Relaxed structures from a DFT study of an O vacancy near the interface of SiO2 on the polar faces of 4H-SiC

They can include metastable forms and reference structures, such as a clean host or a free molecule. Learned potentials proposed many of the starting structures, and made any amorphous part.

A reaction's end (C91H11NO62Si120), relaxed in HSE06:
285
Lattice="11.0972 0 0 -0.4268 11.089 0 -0.8096 0.6209 25.9901" pbc="T T T"
C 4.048 4.64 0.51
C 3.159 7.632 0.632
C 7.953 1.053 0.737
C 4.922 1.642 0.655
C 0.959 5.307 0.726
C 6.143 6.87 0.707
C 8.258 9.041 0.699
C 10.84 0.12 0.777
C 1.876 2.389 0.767
C 10.002 3.061 0.801
C 7.022 3.898 0.783
C 9.173 6.075 0.81
C 0.171 8.297 0.808
C 5.295 9.826 0.785
C 2.307 10.567 0.764
Si 3.616 2.905 1.24
Si 2.741 5.859 1.174
Si 5.725 5.136 1.297
Si 7.842 7.33 1.348
Si 4.865 8.095 1.335
Si 1.884 8.826 1.346
Si 7.023 10.335 1.276
Si 1.449 0.669 1.386
Si 6.586 2.183 1.354
Si 0.596 3.587 1.392
Si 8.726 4.328 1.397
Si -0.237 6.592 1.439
Si 9.968 9.507 1.379
Si 4.023 11.051 1.365
Si 9.622 1.373 1.505
C 2.741 5.851 3.124
C 6.585 2.16 3.238
C 3.611 2.906 3.164
C 5.718 5.12 3.195
C 7.866 7.328 3.231
C 4.868 8.081 3.217
C 1.895 8.813 3.232
C 7.024 10.322 3.192
C 4.025 11.045 3.242
C 1.459 0.676 3.263
C 9.592 1.396 3.337
C 0.61 3.617 3.267
C 8.725 4.366 3.266
C -0.231 6.579 3.29
C 9.988 9.529 3.259
Si 5.3 3.395 3.841
Si 2.332 4.134 3.82
Si 4.438 6.35 3.82
Si 1.488 7.08 3.848
Si 6.582 8.581 3.832
Si 6.161 0.438 3.859
Si 3.175 1.187 3.856
Si 0.201 1.903 3.921
Si 8.288 2.642 3.89
Si 10.436 4.852 3.891
Si 7.427 5.604 3.851
Si 9.572 7.812 3.885
Si 3.597 9.316 3.862
Si 0.608 10.034 3.877
Si 8.716 10.758 3.898
C 6.161 0.427 5.749
C 5.304 3.39 5.739
C 2.336 4.135 5.729
C 7.433 5.605 5.74
C 4.445 6.353 5.722
C 1.486 7.082 5.741
C 6.582 8.576 5.729
C 3.175 1.183 5.755
C 0.192 1.906 5.792
C 8.287 2.641 5.767
C 10.435 4.858 5.767
C 9.577 7.816 5.764
C 3.599 9.314 5.754
C 0.613 10.039 5.769
C 8.715 10.763 5.775
Si 1.474 0.678 6.397
Si 9.57 1.404 6.38
Si 6.576 2.147 6.372
Si 3.605 2.902 6.381
Si 0.632 3.638 6.375
Si 8.719 4.37 6.366
Si 5.721 5.121 6.353
Si 2.755 5.854 6.375
Si -0.223 6.588 6.363
Si 7.856 7.338 6.353
Si 4.876 8.078 6.362
Si 1.899 8.808 6.381
Si 10.003 9.541 6.391
Si 7.006 10.288 6.389
Si 4.028 11.037 6.384
C 9.569 1.402 8.25
C 8.723 4.368 8.242
C 5.719 5.123 8.234
C -0.218 6.593 8.236
C 7.855 7.345 8.225
C 1.472 0.682 8.285
C 6.573 2.138 8.253
C 3.607 2.897 8.278
C 0.638 3.639 8.251
C 2.753 5.853 8.27
C 4.879 8.077 8.254
C 1.9 8.809 8.269
C 10.005 9.547 8.272
C 7.007 10.293 8.277
C 4.027 11.034 8.278
Si 10.034 3.116 8.841
Si 6.984 3.869 8.828
Si 9.156 6.126 8.812
Si 7.866 0.931 8.909
Si 4.875 1.665 8.934
Si 1.904 2.413 8.917
Si 4.027 4.62 8.908
Si 1.047 5.358 8.901
Si 6.157 6.844 8.874
Si 3.182 7.578 8.904
Si 0.192 8.312 8.89
Si 8.29 9.058 8.89
Si 5.301 9.798 8.911
Si 2.325 10.535 8.907
Si -0.672 11.278 8.898
C 10.047 3.104 10.7
C 6.975 3.859 10.678
C 9.157 6.131 10.657
C 7.869 0.937 10.818
C 1.903 2.423 10.823
C 4.032 4.623 10.813
C 1.047 5.353 10.807
C 6.159 6.846 10.765
C 3.187 7.581 10.807
C 0.188 8.307 10.776
C 8.289 9.058 10.779
C 5.303 9.801 10.811
C 2.321 10.537 10.793
C -0.676 11.287 10.786
C 4.873 1.665 10.862
Si 8.726 4.365 11.08
Si 1.464 0.687 11.395
Si 9.578 1.436 11.445
Si 0.597 3.634 11.447
Si 5.766 5.111 11.37
Si 2.758 5.858 11.441
Si -0.263 6.572 11.381
Si 7.877 7.311 11.366
Si 4.896 8.078 11.443
Si 1.891 8.811 11.405
Si 10.006 9.554 11.377
Si 7.016 10.291 11.427
Si 6.597 2.177 11.451
Si 3.596 2.916 11.492
Si 4.016 11.012 11.472
C 8.733 4.346 12.803
C 5.812 5.108 13.248
C 10.011 9.567 13.241
C 1.465 0.689 13.252
C 2.78 5.875 13.345
C -0.288 6.54 13.276
C 7.898 7.278 13.254
C 1.874 8.808 13.278
C 7.019 10.287 13.308
C 9.571 1.459 13.419
C 6.61 2.191 13.392
C 0.558 3.638 13.402
C 4.917 8.079 13.372
C 4.011 10.996 13.395
C 3.579 2.939 13.463
Si 10.187 4.806 13.831
Si 7.637 5.453 13.772
Si 9.591 7.822 13.818
Si 3.148 1.159 13.938
Si 8.349 2.892 13.866
Si 5.348 3.451 13.942
Si 4.55 6.333 13.89
Si 1.413 7.085 13.881
Si 6.666 8.535 13.939
Si 0.608 10.05 13.861
Si 8.722 10.775 13.924
Si 6.171 0.423 13.977
Si 0.208 1.884 13.976
Si 2.239 4.215 14.034
Si 3.554 9.229 14.018
C 8.715 4.423 15.12
H 1.253 7.152 15.328
O 9.539 7.938 15.44
O 4.8 6.262 15.524
O 0.651 10.209 15.507
O 8.742 10.493 15.548
O 2.904 1.047 15.578
O 0.387 1.657 15.637
O 5.524 3.755 15.574
O 6.999 8.538 15.564
O 3.337 8.941 15.628
O 5.684 11.448 15.576
O 1.997 4.501 15.654
Si 8.487 8.986 16.121
Si 1.47 0.538 16.2
H 8.7 4.465 16.206
Si 5.19 5.05 16.512
H 5.158 2.648 16.851
H 3.919 1.614 16.982
H 10.217 1.726 17.025
Si 2.393 5.181 17.082
O 2.448 6.788 17.07
Si 3.125 8.274 17.106
Si 6.021 0.442 17.21
N 4.781 1.91 17.438
O 3.888 4.648 17.383
O 7.195 1.626 17.492
H 4.307 10.76 17.502
O 6.26 5.348 17.67
O 8.816 8.841 17.668
O 4.587 8.164 17.778
O 1.22 11.502 17.796
O 9.852 1.474 17.879
O 6.442 10.232 17.871
O 2.098 9.1 18.046
O 1.521 4.608 18.317
Si 8.446 2.057 18.388
O 8.584 3.695 18.504
Si 5.7 8.999 18.611
O 9.006 6.38 18.673
Si 8.451 7.889 18.911
Si 1.509 10.327 18.915
Si 4.537 2.373 19.105
O 6.837 7.925 19.052
Si 5.873 5.162 19.28
O 2.971 2.624 19.355
O 5.415 3.627 19.515
Si 8.672 4.997 19.462
Si 1.866 3.749 19.66
H 4.841 6.085 19.736
O 0.115 10.036 19.668
O 8.166 1.434 19.847
O 5.087 1.108 19.921
O 4.962 9.527 19.949
O 7.229 5.274 20.144
O 2.579 10.686 20.094
O 0.528 3.013 20.171
O 9.135 8.514 20.222
Si 4.149 10.784 20.516
O 9.745 4.767 20.638
Si -0.982 9.656 20.794
O 2.421 4.697 20.873
Si 8.704 1.126 21.312
Si -0.509 3.561 21.297
O 9.227 10.904 21.304
O 9.619 2.383 21.774
O 1.04 6.702 21.769
O -0.223 9.018 22.075
O 4.543 10.841 22.084
Si 1.641 5.256 22.182
O 7.393 0.971 22.268
O 0.413 4.212 22.482
Si 0.19 7.64 22.772
Si 5.63 11.563 23.049
O 9.965 6.798 23.223
O 2.521 5.504 23.516
O 5.222 1.573 23.862
O 8.822 4.467 24.122
O 1.141 7.92 24.058
O 4.104 3.704 24.235
O 5.062 5.999 24.322
O 3.929 8.195 24.279
O 6.674 8.238 24.303
O 2.373 10.124 24.342
O 6.116 10.614 24.252
O 2.617 1.587 24.378
O 9.767 2.05 24.353
O 8.68 10.407 24.351
O -0.015 11.247 24.352
Si 9.583 5.881 24.488
Si 3.667 5.178 24.616
Si 4.068 2.21 24.763
Si 5.308 7.519 24.831
Si 2.434 8.571 24.774
Si 7.29 9.683 24.832
Si 1.487 11.327 24.912
Si 9.62 11.64 24.907
Si 8.791 3.131 25.068
O -0.107 5.669 25.307
O 7.446 2.143 25.351
O 8.548 6.767 25.371
H 0.984 3.018 25.663
H 6.244 4.508 25.679
H -0.657 8.872 25.704
H 4.458 10.459 25.683
